DFT results

formula & experiment & theory & remark & electron barrier [eV] & hole barrier [eV] \\
\hline
Li in contact with InAlP$_2$ (001) & - & r²SCAN with HSE06 band edges & this method failed a lab check: a barrier's change between two contacts on one III–V crystal; this method failed a lab check: a barrier's change between two nitrides or other such compounds on Si or Ge & 0.385 & 1.85 \\
monolayer InSe supported on TiTe$_2$ & - & r²SCAN+rVV10 with HSE06 band edges & this method failed a lab check: a barrier's change between two contacts, against spectra & 0.896 & 1.52 \\
HfSi2 on BeTe(001) & - & r²SCAN with HSE06 band edges & this method failed a lab check: a barrier's change between two contacts on one III–V crystal; this method failed a lab check: a barrier's change between two nitrides or other such compounds on Si or Ge & 1.32 & 1.09 \\
P4/mmm BaNb4O6(100) on Cmcm AgCuS(010) & - & r²SCAN+rVV10 with HSE06 band edges & this method failed a lab check: a barrier's change between two metals on one substrate & 0.403 & 0.725 \\
monolayer InSe supported on Pb (110) & - & r²SCAN+rVV10 with HSE06 band edges & this method failed a lab check: a barrier's change between two contacts, against spectra & 0.122 & 2.29 \\
Au (100) [Fm-3m]/NdS$_2$ (100) [P2$_1$/c] & - & r²SCAN+rVV10 with HSE06 band edges & this method failed a lab check: a barrier's change between two metals on one substrate; 4f levels left out & -0.125 & 1.14 \\
CuMnAs (100) [P4/nmm]/CuSbS$_2$ (001) [Pnma] & - & r²SCAN+rVV10 with HSE06 band edges & this method failed a lab check: a barrier's change between two metals on one substrate & 0.825 & 0.814 \\
CaSi in contact with InGaAs$_2$ (110) & - & r²SCAN with HSE06 band edges & this method failed a lab check: a barrier's change between two contacts on one III–V crystal; this method failed a lab check: a barrier's change between two nitrides or other such compounds on Si or Ge & -0.392 & 0.910 \\
MoSi$_2$ (001) [I4/mmm]/SiC (110) [F-43m] & MoSi2 on SiC (6H): Schottky barrier for electrons 1 eV ((0001) face, n-type, Si-face, as-deposited sputtered contact) & r²SCAN+rVV10 with HSE06 band edges & this method failed a lab check: a barrier's change between two metals on one substrate & 0.793 & 1.43 \\
Mo$_3$B$_2$ (110) [P4/mbm]/MnTe (10-10) [P6$_3$/mmc] & - & r²SCAN+rVV10 with HSE06 band edges & this method failed a lab check: a barrier's change between two metals on one substrate & 1.05 & 0.0140 \\
Al (100) [Fm-3m]/CaS (100) [Fm-3m] & - & r²SCAN+rVV10 with HSE06 band edges & this method failed a lab check: a barrier's change between two metals on one substrate & 0.699 & 2.70 \\
monolayer PtS$_2$ supported on Rh (100) & - & r²SCAN+rVV10 with HSE06 band edges & the sheet didn't stay whole; this method failed a lab check: a barrier's change between two contacts, against spectra & 1.24 & 1.41 \\
P63/mmc Mg(10-11) on Cmcm CaPtO3(011) & - & r²SCAN+rVV10 with HSE06 band edges & this method failed a lab check: a barrier's change between two metals on one substrate & 0.780 & 2.33 \\
Cu$_3$Al (001) [Pmmn]/WSe$_2$ (0001) [P6$_3$/mmc] & - & r²SCAN+rVV10 with HSE06 band edges & this method failed a lab check: a barrier's change between two metals on one substrate & 0.637 & 0.778 \\
TiSi$_2$ in contact with GaP (110) & - & r²SCAN with HSE06 band edges & this method failed a lab check: a barrier's change between two contacts on one III–V crystal; this method failed a lab check: a barrier's change between two nitrides or other such compounds on Si or Ge & 1.03 & 1.20 \\
Cd on CdSe(000-1) & - & r²SCAN with HSE06 band edges & this method failed a lab check: a barrier's change between two contacts on one III–V crystal; this method failed a lab check: a barrier's change between two nitrides or other such compounds on Si or Ge & 0.312 & 1.10 \\